DFT results

According to r²SCAN + SOC, Heusler MgNi2Sn (remark: not checked against measurements) has a dimensionless electron–phonon coupling λel-ph of 0.337, a transport e-ph coupling strength λtr of 0.384 and an ωln (log-averaged phonon frequency) of 12.9 meV.
According to ωB97M-V without VV10//ωB97X-D3(BJ), gaseous PbBr3 (name: lead tribromide) (remark: not checked against measurements) has a static electronic polarizability (αxx + αyy + αzz)/3 of 18.8 Å³.
At the HSE06 ΔSCF on r²SCAN+rVV10 geometries level, a C atom (in C7H11HfO2; bonded to H, 2 C and Hf; one of 4 alike) of the adsorbed product of the step O-Hf(MeCp)2(OMe)* + H2O → O-Hf(MeCp)(OH)(OMe)* + MeCpH (earlier: Hf(MeCp)2Me(OMe) binds at O-H and loses Me as CH4) on α-cristobalite SiO2(101) with 4.9 single silanols per nm² (coverage 0.61 per nm²) (remark: not checked against measurements; the product may have lower forms) shows a core-level C 1s binding-energy shift (relative to C bonded to H, 2 C and Hf in gaseous Hf(MeCp)2Me(OMe), 1.42, 1.42 and 2.50 Å from its heavy neighbours) of 0.68 eV.
At the scalar-relativistic r²SCAN level, an isolated neutral K–Pt atom pair (spin treatment: unrestricted, state: lowest found) shows a ⟨S²⟩(R = 0.3 Å) of 0.75, a ⟨S²⟩(R = 0.35 Å) of 0.75, a ⟨S²⟩(R = 0.4 Å) of 0.75, a ⟨S²⟩(R = 0.45 Å) of 0.76, a ⟨S²⟩(R = 0.5 Å) of 0.76 and a ⟨S²⟩(R = 0.6 Å) of 0.75.
At the r²SCAN+rVV10 level, the etch step *WOCl + *Cl → WOCl2(g) (the W is an adatom, and takes Cl from the terrace) on W(110) with a terrace Cl coverage of 0.9 nm⁻² (1.13 nm^2 surface supercell) shows a ZPE correction to the activation energy of -0.02 eV.
According to ωB97M-V//ωB97X-D3(BJ), the CF3CF2CO + F channel of gas-phase C2F5COF dissociation (parent molecule: pentafluoropropionyl fluoride) (remark: not checked against measurements) has a bond dissociation energy at 0 K of 5.07 eV.
At the ωB97M-V/SMD//B3LYP-D4 with 12 explicit outer waters level, Co(C2H7NO)(H2O)4²⁺ (aq) (octahedral, quartet, ligand bound by 1 alcohol OH and 1 amine N, protonated at coordinated alcohol O; ligand, in any protonation state: ethanolamine) shows a summed IAO partial charge of the outer waters of 0.42 e.
According to rev-vdW-DF2 with HSE06 band edges, an Al substitutional on Mo in 2H-molybdenum ditelluride (space group P63/mmc, #194) (μi = μi(pure element) for every species) (remark: not checked against measurements) has a defect formation energy with EF halfway between the VBM and CBM of 1.99 eV and a lowest-formation-energy charge state at midgap of -1 e.